Calculated properties

* CeO2 (cerium dioxide) (Fm-3m, #225), cleavage fracture on (311) planes, cubic fluorite phase, cleavage between two adjacent O planes spaced 0.82 Å apart: r²SCAN (remark: not checked against measurements) rigid work of separation (both faces together, unrelaxed) 5.61 J/m², peak traction (in rigid separation) 31.8 GPa, opening at the peak traction 0.64 Å, rigid work of separation per broken bond 0.78 eV
* Bi (R-3m), cleavage on the (10-11) plane, A7 structure, cut between atomic planes 2.01 Å apart: PBEsol on rescaled r2SCAN geometries (remark: not checked against measurements) rigid work of separation (both faces together, unrelaxed) 1.217 J/m², peak traction (in rigid separation, estimated at r2SCAN's peak opening) 7.14 GPa
* NiSi (Pnma), cleavage on the (110) plane, MnP-type structure, axes b < a < c, a corrugated cut whose sides interlock by 0.40 Å, with Si outermost on both sides: PBEsol on rescaled r2SCAN geometries (remark: not checked against measurements; this cut was chosen for its relaxed work, and a flat one may break fewer bonds) rigid work of separation (both faces together, unrelaxed) 4.97 J/m², peak traction (in rigid separation, estimated at r2SCAN's peak opening) 30.0 GPa